La6LuSe8 (space group #225) by MS-PBEl => formation energy per atom -2.0 eV per atom
BaSrMgH6 (space group #156) by DFT-HSE06 => formation energy per atom -0.5 eV per atom
ordered Na0.8Li0.2I (space group #166) by SevenNet-0 (machine-learned potential) => formation energy per atom -1.4 eV per atom
YMn2PbSi (space group #107) by DFT-PBEsol (remark: not the ground state) => formation energy per atom -0.2 eV per atom
VReSe2Te2 (space group #187) by DFT (LDA) (remark: doubtful: it includes the strain energy of another functional's geometry) => formation energy per atom -0.2 eV per atom
ordered ZnSnAs1.5P0.5 (space group #5) by DFT-HSE06 (remark: doubtful: it includes the strain energy of another functional's geometry) => formation energy per atom -0.3 eV per atom
ZrIr2Co (space group #123) by mBEEF => formation energy per atom -0.6 eV per atom
Al4NP2Sb (space group #25) by PET-MAD-S 1.6 (machine-learned potential) => formation energy per atom -0.5 eV per atom
CoPtSe4 (space group #12) by DFT-r2SCAN (remark: doubtful: it includes the strain energy of another functional's geometry) => formation energy per atom -0.4 eV per atom
U2N2Se (space group #164) by MACE-MPA-0 (machine-learned potential) => formation energy per atom -1.5 eV per atom
Ti3Pt3GeSi2 (space group Imm2) by TPSS => formation energy per atom -0.8 eV per atom
SnCdSSe (space group #10) by LAK (remark: doubtful: it includes the strain energy of another functional's geometry) => formation energy per atom -0.5 eV per atom
Cu2NI (space group #187) by DFT-PBEsol => formation energy per atom 0.7 eV per atom
FePt3Cd2 (space group P4/mmm) by DFT-HSE06 => formation energy per atom -0.5 eV per atom
HfMnIrRh (space group F-43m) by SOGGA11 => formation energy per atom -0.7 eV per atom
SnPt2O6 (space group #12) by DFT-r2SCAN (remark: doubtful: it includes the strain energy of another functional's geometry) => formation energy per atom -1.0 eV per atom
Au2AgCu2In (space group #187) by DFT-PBEsol => formation energy per atom 0.0 eV per atom
CaMnF6 (space group #225) by DFT-HSE06 (remark: doubtful: it includes the strain energy of another functional's geometry) => formation energy per atom -3.1 eV per atom
SrGe2Te3 (space group #71) by PET-OMat-S (machine-learned potential) => formation energy per atom -0.6 eV per atom
NiGeTe2 (space group P4/nmm) by rev-vdW-DF2 => formation energy per atom 0.1 eV per atom
TaZr2Ru4Ge2Si2 (space group #71) by r2SCAN+D3(BJ) => formation energy per atom -0.7 eV per atom
CdPb4SSe4 (space group #87) by DFT-r2SCAN => formation energy per atom -0.7 eV per atom
AuCu4Ni2 (space group P-1) by DFT-HSE06 => formation energy per atom 0.1 eV per atom
ZrPd2PtSi4 (space group Pm) by DFT-r2SCAN => formation energy per atom -0.5 eV per atom